amorphous InGaZnO4 of low density (5.24 g/cm³), O atom (neighbours Ga at 1.83 Å (which has 4 O), Ga at 1.89 Å (5 O), Ga at 1.95 Å (5 O)), defect-free, quenched sample 1 | LAK ΔSCF on r2SCAN geometries (remark: not checked against measurements; a learned potential made the glass) | core-level O 1s binding-energy shift (relative to its element's mean in the defect-free film): 0.22 eV